compound	space group	system	functional	remark	result
L12 Pt₃Mn (111) surface	-	6.8 Å thick layer	GGA-PBE	-	density of states within about 0.2 eV of the Fermi level 1.086 states/eV per atom; spin polarisation near the Fermi level -7.75 %; largest spin moment on one atom 4.016 μB
LuAl₃ (0001) surface	P6₃/mmc, hexagonal	9.2 Å thick layer	r²SCAN	-	density of states within about 0.2 eV of the Fermi level 0.610 states/eV per atom
cobalt (110) surface	Fm-3m, cubic	12.4 Å thick layer	GGA-PBE	-	density of states within about 0.2 eV of the Fermi level 1.155 states/eV per atom; spin polarisation near the Fermi level -75.74 %; largest spin moment on one atom 1.878 μB
Ti2SiGe	-	(010) film, about 7 Å thick (on the ordered crystal's own axes)	rev-vdW-DF2	-	density of states within about 0.2 eV of the Fermi level 0.813 states/eV per atom
MgSb₂ (010) surface	P2₁/m, monoclinic	10.1 Å thick layer	GGA-PBEsol	-	density of states within about 0.2 eV of the Fermi level 0.261 states/eV per atom
CoNi₂Al₃ (10-10) surface	P-3m1, trigonal	17.5 Å thick layer	GGA-PBEsol	-	density of states within about 0.2 eV of the Fermi level 0.642 states/eV per atom
HfTiGe₂ (010) surface	Amm2, orthorhombic	5.7 Å thick layer	vdW-DF2	-	density of states within about 0.2 eV of the Fermi level 0.868 states/eV per atom
HgAg₃ (111) surface	Pm-3m, cubic	9.4 Å thick layer	GGA-PBE	-	density of states within about 0.2 eV of the Fermi level 0.433 states/eV per atom
Si₃CGe₂ (100) surface	I-4m2, tetragonal	7.2 Å thick layer	DFT-LDA	-	density of states within about 0.2 eV of the Fermi level 0.229 states/eV per atom
CoNi₃ (100) surface	I4/mmm, tetragonal	3.5 Å thick layer	GGA-PBEsol	-	density of states within about 0.2 eV of the Fermi level 1.521 states/eV per atom; spin polarisation near the Fermi level -77.99 %; largest spin moment on one atom 1.884 μB
HfMoN₂ (11-20) surface	P-6m2, hexagonal	4.4 Å thick layer	GGA-PBE	-	density of states within about 0.2 eV of the Fermi level 0.669 states/eV per atom
rutile vanadium dioxide (100) surface	P4₂/mnm, tetragonal	6.8 Å thick layer	DFT-LDA	-	density of states within about 0.2 eV of the Fermi level 0.480 states/eV per atom; spin polarisation near the Fermi level 39.93 %; largest spin moment on one atom 0.811 μB
tantalum diselenide	C2/m, monoclinic	-	PBE+D3(BJ)	-	density of states within about 0.2 eV of the Fermi level 0.419 states/eV per atom
PtNiGe	I-4m2, tetragonal	-	GGA-PBEsol	-	density of states within about 0.2 eV of the Fermi level 0.328 states/eV per atom; mean Fermi velocity 8.195 10⁵ m/s
NiPdGe2	Pmn21	(010) surface, 11.3 Å film	GGA-PBE	-	density of states within about 0.2 eV of the Fermi level 0.457 states/eV per atom
Ni₂CuSn (100) surface	Ama2, orthorhombic	4.2 Å thick layer	GGA-PBE	doubtful	density of states within about 0.2 eV of the Fermi level 0.678 states/eV per atom
NiCdSn2	P-3m1	-	GGA-PBE	-	density of states within about 0.2 eV of the Fermi level 0.404 states/eV per atom; mean Fermi velocity 8.371 10⁵ m/s
niobium disulfide	P6₃/mmc, hexagonal	-	PBE+D3(BJ)	-	density of states within about 0.2 eV of the Fermi level 0.848 states/eV per atom
TiSe	Pnma	(100) surface, 9.6 Å film	GGA-PBEsol	-	density of states within about 0.2 eV of the Fermi level 0.802 states/eV per atom
PdSbSe	P213	(001) surface, 9.5 Å film	GGA-PBEsol	-	density of states within about 0.2 eV of the Fermi level 0.412 states/eV per atom
TiTaGe2Si2	F222	(110) surface, 6.3 Å film	r²SCAN	-	density of states within about 0.2 eV of the Fermi level 0.469 states/eV per atom
Au₂CuSn₃ (10-10) surface	P-3m1, trigonal	11.1 Å thick layer	GGA-PBE	-	density of states within about 0.2 eV of the Fermi level 0.453 states/eV per atom
Hf2ZrSe4Te2	C2/m	-	r²SCAN+rVV10	-	density of states within about 0.2 eV of the Fermi level 0.096 states/eV per atom
L21 ZrCo₂Sn (110) surface	-	8.8 Å thick layer	r²SCAN+rVV10	-	density of states within about 0.2 eV of the Fermi level 0.607 states/eV per atom; spin polarisation near the Fermi level -5.58 %; largest spin moment on one atom 1.217 μB
Ti₃NbN₄ (11-20) surface	R-3m, rhombohedral	4.5 Å thick layer	WC	-	density of states within about 0.2 eV of the Fermi level 0.613 states/eV per atom
Ca₃Au (100) surface	Pnma, orthorhombic	3.9 Å thick layer	GGA-PBEsol	-	density of states within about 0.2 eV of the Fermi level 0.682 states/eV per atom
Pd₂Ni₃ (110) surface	I4/mmm, tetragonal	3.8 Å thick layer	GGA-PBE	-	density of states within about 0.2 eV of the Fermi level 1.698 states/eV per atom; spin polarisation near the Fermi level -69.67 %; largest spin moment on one atom 0.828 μB
LiCoAs (001) surface	P4/nmm, tetragonal	12.3 Å thick layer	r²SCAN	-	density of states within about 0.2 eV of the Fermi level 0.684 states/eV per atom
TiVO₄ (010) surface	Pc, monoclinic	9.1 Å thick layer	GGA-PBEsol	doubtful	density of states within about 0.2 eV of the Fermi level 0.234 states/eV per atom; spin polarisation near the Fermi level 97.65 %
AuAg₃ (0001) surface	P6₃/mmc, hexagonal	4.8 Å thick layer	PW91	doubtful	density of states within about 0.2 eV of the Fermi level 0.281 states/eV per atom
AlFe (110) surface	Pm-3m, cubic	6.0 Å thick layer	GGA-PBE	-	density of states within about 0.2 eV of the Fermi level 1.264 states/eV per atom; spin polarisation near the Fermi level -69.90 %; largest spin moment on one atom 1.832 μB
RuNiGe₄ (11-20) surface	R-3m, rhombohedral	8.1 Å thick layer	GGA-PBEsol	-	density of states within about 0.2 eV of the Fermi level 0.541 states/eV per atom